Task: estimate the PET-OMAD-S+D3(BJ) (machine-learned potential) result for In6PAs4Sb (Pm) (under biaxial strain of -1% in the (001) plane).
Answer: strain energy 1.902 meV per atom and average in-plane stress (σxx + σyy)/2 (tensile > 0) -1.122 GPa

Task: estimate the PBEsol result for NbN (P63/mmc) (on the lattice of HfN).
Answer: density of states within about 0.2 eV of the Fermi energy 0.311 states/eV per atom